Calculated properties

According to r2SCAN meta-GGA, Ru$_2$BC (P$\bar{6}$m2) ((3,3) superlattice) has a mass per unit volume of 9.382 g/cm^3, an average nearest-neighbor distance ⟨d$_{NN}$⟩ of 2.140 Å, a cell parameter a of 2.895 Å, a lattice parameter c of 16.46 Å, an average distance between B and its 6 nearest neighbours of 2.184 Å and an average distance between C and its 6 nearest neighbours of 2.140 Å. According to DFT (PBEsol), CrCu2In (Fm-3m) has a mass per unit volume of 8.553 g/cm^3, an average nearest-neighbor distance ⟨d$_{NN}$⟩ of 2.646 Å, a cell parameter a of 6.111 Å and an average distance between Cu and its 8 nearest neighbours of 2.646 Å. At the HSE06 hybrid DFT level, Ca$_6$SiGeO$_2$ (P4/mmm) ((1,1) superlattice) shows a mass per unit volume of 2.966 g/cm^3, an average nearest-neighbor distance ⟨d$_{NN}$⟩ of 2.549 Å, a cell parameter a of 4.710 Å, a lattice parameter c of 9.419 Å, an average distance between Ge and its 12 nearest neighbours of 3.333 Å and an average distance between Si and its 12 nearest neighbours of 3.327 Å.